First-principles data

Ti2Cu2CsTe8 in Cm, #8 | r2SCAN+rVV10 | net magnetic moment: 0.00 μB per atom
AlInZnZr in Pmmm, #47 | phonons alone in r2SCAN, at 300 K | mean free path of electrons at 300 K in r2SCAN: 21.7 nm
KCu2BeS3 in Pmm2 | phonons alone in r2SCAN, at 300 K | mean free path of electrons at 300 K in r2SCAN: 3.2 nm
aluminum tribromide in R-3, #148 | a calculation of effective masses (r2SCAN on HSE06+D3's structure, without spin-orbit coupling) | mean hole mass: 2.69 mₑ | density-of-states mass of the electrons: 1.12 mₑ | electron mass in the lightest direction: 1.07 mₑ | electron mass in the heaviest direction: 1.28 mₑ | electrons' distance to the next band at their edge: 1.18 eV | density-of-states mass of the holes: 8.17 mₑ